clean GaAs(001)-β2(2×4), neutral O atom on As's site, 2.55 nm² cell by r2SCAN+rVV10 (remark: includes a rearrangement of the surface; the dopant has lost some of that site's bonds) -> mean length of the O atom's bonds to the host (in the third atomic layer (a fourfold site)) 1.97 Å, mean length of the O atom's bonds to the host (in the third atomic layer (a threefold site next to one anion)) 1.81 Å, mean O–host nearest-neighbor distance in the fifth atomic layer 1.97 Å